Formula  Case  Method  Remark  Trap energy ET − EV for the +5/+4 transition, with respect to the a-InGaZn4O7 valence band [eV]  Trap energy ET − EV for the +4/+3 transition, with respect to the a-InGaZn4O7 valence band [eV]
N on O's site near the interface of amorphous HfO2 on amorphous InGaZn4O7  1.9 Å into the amorphous InGaZn4O7 from interface 2, at a site bonded to 1 Ga + 1 In + 2 Zn  r²SCAN  one site in one model; a metastable level in HSE06; the glass itself may hold the carrier; a nearby site is lower; a lower state of another sort isn't counted; includes a wider rearrangement of the stack; not converged with the cell's size; the same calculation in HSE06 missed its lab check  1.14  0.93